DFT results

## Ba2PtAu (Fm-3m), (111) face
r2SCAN meta-GGA results
surface energy γ: 0.56 J/m^2

## CeNiBC (P4/nmm)
r2SCAN meta-GGA results
enthalpy of formation: -0.50 eV atom⁻¹

## Lu2CCl2 (R-3m)
r2SCAN+rVV10 results
barrier height for layer gliding: 1.12 meV Å⁻²

## CaNiF6 (R-3)
DD-r2SCANH results
Eg^dir − Eg (DD-r2SCANH): 0.07 eV

## GdSI (Pmmn)
r2SCAN with spin-orbit coupling in second variation results
μ_orb of the most magnetic atom (r2SCAN): 0.017 μ_B

## ThIr3Ge2 (P6/mmm), (0001) face
r2SCAN+rVV10 results
surface energy γ: 2.07 J/m^2

## C-face 3C-SiC(111) terminated with 2/3 H and 1/3 CF3 under +0.8% strain
DFT (PBEsol) results
remark: counted from the hydrogen-terminated face
induced surface stress: -0.520 N/m

## SnSe, doped with 10^18.35 cm⁻³ Na, grown at 300 °C with anion share 0.98
VASP (PBEsol with hybrid band edges) results
remark: an upper limit
common logarithm of the compensating charge per cubic centimetre: 12

## Cu2CdI4 (I-42m), (110) face
r2SCAN+rVV10 results
surface energy γ: 0.27 J/m^2

## Cu2SnF6 (C2/m)
HSE06 hybrid DFT results
calculated min. direct gap: 1.76 eV

## La2Pt2Cd (P4/mbm), (100) face
DFT (PBE) results
surface energy γ: 0.88 J/m^2

## rhombohedral BiI3
an optimally tuned hybrid (PBE-based) results
SR exact-exchange weight from optimal tuning: 35.2 %
position variance ⟨r²⟩ − ⟨r⟩² of the tuning Wannier function: 2.30 Å²

## AgAlTi2O6 (R-3), (0001) surface
r2SCAN meta-GGA results
VBM depth below vacuum: 4.79 eV

## BAs with Be impurities at 10^19.73 cm⁻³, grown at 800 °C under conditions corresponding to 1 on a scale from anion-poor (0) to anion-rich (1)
Our DFT code (r2SCAN) results
remark: in holes, at the solubility limit
common logarithm of the doping limit per cubic centimetre: 19.29

## Sr2GaSbO6 (Fm-3m)
DFT-LDA results
total magnetic moment per atom: 0.00 μB per atom

## Zr2Ga3Sn (Pmma)
r2SCAN meta-GGA results
density: 7.41 g/cm3
energy relative to competing phases: 39 meV/atom
cohesive energy Ec: 4.40 eV atom⁻¹
density of states at the Fermi level: 0.32 per eV per atom